Simulation summary

- tetragonal GeP (I4mm): DFT (r2SCAN) spin polarisation of the current, negative for the minority spin 0.00 %, lowest plasma frequency of any direction 3.12 eV, highest plasma frequency of any direction 9.81 eV, resistivity times mean free path 11.2 10⁻¹⁶ Ω m², resistivity times mean free path, along the best axis 7.9 10⁻¹⁶ Ω m², resistivity times mean free path, along the worst axis 64.7 10⁻¹⁶ Ω m²
- Bi3Te (P-3m1): r2SCAN+rVV10 spin polarisation of the current, negative for the minority spin 0.00 %, root-mean-square Fermi velocity 5.68 10⁵ m/s, lowest plasma frequency of any direction 3.57 eV, resistivity times mean free path 22.1 10⁻¹⁶ Ω m², resistivity times mean free path, along the best axis 22.0 10⁻¹⁶ Ω m², resistivity times mean free path, along the worst axis 22.3 10⁻¹⁶ Ω m²